Simulation summary

crystal & symmetry & case & functional & remark & total energy with respect to the R3̄m structure [meV/atom] \\
\hline
rhombohedral tungsten disulfide & - & - & GFN1-xTB (tight binding) & doubtful: it relaxed to a cell whose proportions differ from the given one's by over 8% & -266.4 \\
hcp silver & - & starting from hexagonal close packing & LDA (VWN) & doubtful: it includes the strain energy of another functional's geometry & 3.24 \\
MgO (magnesium oxide) & No. 223 & - & PBEsol & - & 139.9 \\
CdCl2 & Fm-3m & - & PBE+D3(BJ) & - & 197.2 \\
body-centered cubic magnesium & - & - & PET-OMat-S (machine-learned potential) & - & 22.04 \\
ordered Mg₀.₇₅Zn₀.₂₅O & No. 221 & - & r2SCAN & doubtful: it includes the strain energy of another functional's geometry & -2.55 \\
ordered Hf₀.₅Zr₀.₅O₂ & No. 88 & - & PW91 & doubtful: it includes the strain energy of another functional's geometry & -31.76 \\
AlB2-type calcium disilicide & No. 191 & - & SevenNet-l3i5 (machine-learned potential) & - & 73.50 \\
ordered Si₀.₅Sn₀.₅ & No. 186 & - & LDA & doubtful: it includes the strain energy of another functional's geometry & -46.21 \\
Bi (bismuth) & No. 194 & - & PBEsol & doubtful: it includes the strain energy of another functional's geometry & 82.51 \\
Ni₃Fe & No. 225 & - & EAM (force field) & - & 64.68 \\
ordered CdSe₀.₅Te₀.₅ & No. 160 & - & r2SCAN & - & -138.4 \\
CaC2-II & C2/c & - & r2SCAN+D4 & doubtful: it includes the strain energy of another functional's geometry & -49.63 \\
CoNi3 & P63/mmc & - & LDA & doubtful: it includes the strain energy of another functional's geometry & 26.97 \\
TiZrO4 & Cmmm & - & WC & doubtful: it includes the strain energy of another functional's geometry & -90.60 \\
GaSb (gallium antimonide) & No. 205 & - & LAK & doubtful: it includes the strain energy of another functional's geometry & -536.8 \\
GaP (gallium phosphide) & - & - & PBEsol & - & -128.2 \\
graphite (C) & P63/mmc & - & LDA & doubtful: it includes the strain energy of another functional's geometry & -0.67 \\
Sb (antimony) & No. 166 & - & r2SCAN+D3(BJ) & doubtful: it includes the strain energy of another functional's geometry & -11.10 \\
HfSnO₄ & No. 65 & - & LAK & doubtful: it includes the strain energy of another functional's geometry & -200.4 \\
LiCoO2 & P63mc & - & PET-OMat-S (machine-learned potential) & - & 13.28 \\